r²SCAN gives the clean, flat (0001) facet of P6/mmm-structured Zr4Al3 with Al termination (smallest surface unit cell) (remark: not checked against measurements) a fraction of electrons reflected into another band of 0.16.
rev-vdW-DF2 predicts that an adlayer of CH3 on Si-terminated CoSi2(111) (1.12 nm² cell) (remark: not checked against measurements; the surface itself rearranges; lies above a mixture of thinner and denser layers in rev-vdW-DF2; the thin slab's top layer has slid) has a mean adsorption energy per adsorbate (negative if bound) (5.4 per nm²) of -2.42 eV.
HSE gives Mo in an interstitial position in tetragonal rutile SnO2 (remark: a lower state may be missing; less sure for a partly filled d or f shell; an unsure finite-size correction; the host's gap may be too narrow; the guest may have taken a host atom's site; this method missed its lab check) a transition level above valence band (+6/+5) of 0.31 eV and a transition level below conduction band (+6/+5) of 2.55 eV.
r²SCAN predicts that an O atom (bonded to 2 Ga and 1 Zn at 1.83 to 1.95 Å) in a-GaZnO (Ga:Zn = 2:1) (pristine, quenched model 2) (remark: such values missed their lab check; a learned potential made the glass) has a quadrupole coupling C_Q of ¹⁷O of 4.76 MHz and a field-gradient asymmetry η of 0.30.
HSE gives the complex formed by substitutional Al and Fe in an interstitial position in c-Si (charge 0, spin 3/2, about Cs symmetry, nucleus: Si with 4 Si at 2.36 to 2.42 Å and 1 Fe at 2.72 Å, 2.72 Å from the atom with the most spin, mean of 2 alike) (remark: the isotropic part lacks core polarization) a principal ²⁹Si hyperfine value (smallest in size) of -5.75 MHz, a principal ²⁹Si hyperfine value (middle in size) of -6.55 MHz and a principal ²⁹Si hyperfine value (largest in size) of -9.18 MHz.
r²SCAN-D4//PBE0-D3(BJ) gives the gas-phase reaction GaMe2(CH2Ph) → GaMe2 + CH2Ph (remark: not checked against measurements) a bond dissociation enthalpy at 298 K of 240.5 kJ/mol.
RPBE gives substitutional Ga in hcp Co a local moment on the solute of -0.1 μB and a change in the total moment from the defect of -2.9 μB.
r²SCAN+rVV10 gives Si(OEt)4 adsorbed on hydroxylated wurtzite ZnO(10-10), with 3.0 terminal OH, 3.0 bridging OH and 3.0 H2O per nm² (undissociated, 0.75 molecules/nm²) a deformation energy of the surface of 0.08 eV, a deformation energy of the adsorbate of 0.07 eV, an interaction energy of the deformed adsorbate and surface of -1.14 eV and a nonlocal dispersion term of the adsorption energy of -0.61 eV.
G0W0@r²SCAN + r²SCAN relaxation energies gives substitutional C on the O site in wurtzite BeO (space group P63mc) (remark: the host's gap may be too narrow; not converged with the cell's size; not checked against measurements) a transition level above valence band (-1/-2) of 5.95 eV.
vdW-DF2 gives Sb(OEt)3 adsorbed on bare Cu(111) (coverage 0.67 per nm², intact) (remark: the same calculation in r2SCAN+rVV10 missed its lab check; partly dissociated, with a bond stretched by over 18%) an adsorption energy (negative if bound) of -1.06 eV.
a collision-limit estimate on CCSD(T)//PBE0-D3(BJ) predicts that the gas-phase reaction Rh(iPr-amd)(CO)2 → Rh(CO)2 + iPr-amd (iPr-amd: N,N'-diisopropylacetamidinato) (remark: not checked against measurements) has a log10 of an upper bound on the high-pressure rate constant in s⁻¹ (200 °C) of -24.5, a log10 of an upper bound on the high-pressure rate constant in s⁻¹ (300 °C) of -16.5 and a log10 of an upper bound on the high-pressure rate constant in s⁻¹ (400 °C) of -10.9.
HSE06 on r²SCAN geometries predicts that an O atom (bonded to 3 In and 1 Ga; to 2 In and 1 Ga without the defect; 3.27 Å from the defect) at interstitial H (charge -1; as H on metal; nearest metals Ga at 1.5 Å, Zn at 2.7 Å, Ga at 2.8 Å, Ga at 3.0 Å and In at 3.0 Å) in amorphous InGaZnO4 of low density (5.24 g/cm³) (remark: such values missed their lab check; a learned potential made the glass; usually not the lowest form at this charge) has a quadrupole coupling C_Q of ¹⁷O of 2.04 MHz.
DFT-LDA predicts that germanium-doped ZrO2 in the polar Pca2_1 phase, Ge on 6.25% of cation sites ((111) layer under equibiaxial strain of -2%, one Zr30Ge2O64 special quasi-random cell, domain-wall-free switching with interchange of spacer and polar sublayers) (remark: not checked against measurements) has an energy of the reversed state relative to the start, with the dopants left in place of 0.0 meV per formula unit and a spontaneous polarization (half the charge switched along c) of 51.8 μC/cm².
ωB97X-D3(BJ) gives gaseous GeH3(OH)⁻ (doublet, anion of: hydroxygermane) (remark: the ion is at best metastable) a Hirshfeld charge on the Ge atom of -0.13 e, a least positive Hirshfeld charge on one lone H on the central Ge of -0.18 e, a most positive Hirshfeld charge on one lone H on the central Ge of -0.14 e, a Hirshfeld charge on the hydroxo ligand of -0.41 e, a Hirshfeld spin population on the Ge atom of 0.58 and a lowest Hirshfeld spin population on one lone H on the central Ge of 0.02.
r²SCAN gives an extra Rh atom in amorphous Al2O3 (mean over cells' lowest sites) (remark: not checked against measurements; a learned potential made the glass) a transition level above valence band (+3/+2) of 0.54 eV, a transition level above valence band (+2/+1) of 1.44 eV, a transition level above valence band (+1/0) of 2.50 eV and a transition level above valence band (0/-1) of 2.92 eV.
HISS gives missing O atom with S added, near the boundary of amorphous HfO2 on amorphous In2O3 (0.6 angstroms inside the In2O3 (amorphous) from interface 1) (remark: one site in one model; the glass itself may hold the carrier; includes a wider rearrangement of the stack; the same calculation in HSE06 missed its lab check) a transition level above valence band of amorphous In2O3 (+2/0) of 2.44 eV.
DFT-LDA predicts that polar Pca2₁ Hf0.5Zr0.5O2 containing Sc on 6.25% of cation sites together with compensating O-site vacancies on 1.56% of O sites ((001) film, -3% epitaxial strain, one Hf15Zr15Sc2O63 SQS supercell) (remark: not checked against measurements) has a mean static permittivity (at fixed strain) of 21.5, a static permittivity normal to the film (at fixed strain) of 24.2, a mean optical permittivity of 5.31, a static permittivity along the long axis a (at fixed strain) of 18.3, a static permittivity along b (at fixed strain) of 21.9 and a static permittivity along the polar axis c (at fixed strain) of 24.2.
LAK predicts that V_O in a monoclinic-HfO2(001) stack between Ti3AlC(001) electrodes (2.0 Å from the terminating plane of the electrode at interface 2, local bonding 1 Al + 2 Hf, density per area 7.5×10¹³ cm⁻²) (remark: one site in one model) has a number of Bader electrons that the electrode gains from the defect of 0.65.
rev-vdW-DF2 with spin-orbit coupling predicts that the AbA/CaC/AcA polytype of 3-layer MoSe2 (sites labeled bottom to top, uppercase for anions and lowercase for cations) (remark: not checked against measurements) has a mean electrostatic potential at layer 2's atoms minus layer 1's (from the bottom) of 61.2 mV and a mean electrostatic potential at layer 3's atoms minus layer 2's (from the bottom) of -8.9 mV.
DFT-LDA predicts that a 5-layer stack of WS2 in AbA BcB CaC BcB CbC stacking (sites lettered from the bottom, anions in capitals) (remark: not checked against measurements) has a lattice constant (fixed at the lone layer's) of 3.131 Å, an electrostatic potential step (vacuum above minus below) of -79.8 mV and an out-of-plane 2D polarization (positive upward) of -0.707 pC/m.
transition-state theory on r²SCAN on r²SCAN+rVV10 geometries predicts that one Cl2 molecule in densified glassy SiO2 (remark: not checked against measurements; the glass is a bond-switching model; for the intact gas, which may also react with the glass; uncertain by an order of magnitude or more; a real film may be far more permeable; in some cells a lower path may be missing) has a log10 of the permeability in mol/(m s Pa) (dilute gas, 25 °C, median over 5 cells) of -81.6, a log10 of the permeability in mol/(m s Pa) (dilute gas, 200 °C, median over 5 cells) of -57.6, a log10 of the permeability in mol/(m s Pa) (dilute gas, 400 °C, median over 5 cells) of -45.4 and a log10 of the permeability in mol/(m s Pa) (dilute gas, 900 °C, median over 5 cells) of -32.9.
PBEsol ΔSCF on HSE06 geometries predicts that a Si atom (bonded to 3 Si at 2.38 to 2.40 Å; 3.7 Å from the defect's centre; 3.2 Å into the Si from the interface) at a Si vacancy (charge -2; 0.6 Å into the Si from the interface) in a stack of Si4O5N2/Si(001) stack (remark: atoms' shifts narrowly missed their lab check; one small model of the interface; atoms move off their sites; the frozen core made Si's shifts 12% too large in test molecules) has a final-state (screening) part of the Si 2p shift (relative to the mean line inside the Si without the defect) of -0.11 eV.
ωB97X-D3(BJ) gives gaseous TiMeCl (name: chloro(methyl)titanium) a Ti-C distance of 2.110 Å, a Ti-Cl distance of 2.253 Å and a C-Ti-Cl angle of 134 degrees.
PBE0-D3(BJ) on r²SCAN+rVV10 geometries gives one CO molecule in a-SiCN:H with 21 at.% H (modeled as Si46N32C26H28) (at the diffusion bottleneck of one supercell, ring containing 11 Si, 7 C and 4 N, centred 1.87 Å from the nearest atom of the undistorted network, closest approach O···H 2.07 Å) (remark: not checked against measurements; the glass is a bond-switching model; for the intact gas, which may also react with the glass) a barrier to permeation (highest point of the easiest path through the glass, relative to the free gas) of 0.44 eV.